Simulation summary

Crystal  Space group  Method  Calculated band gap [eV]
Cu1 O6 V2 Zn1  P-1  r2SCAN+U  0.63
Ge2WSe7  Pc  r²SCAN  1.27
Cs3 I1 O3 Te1  P3  r²SCAN  4.19
O6 Rh3 Sc1  P21/c  r²SCAN  0.95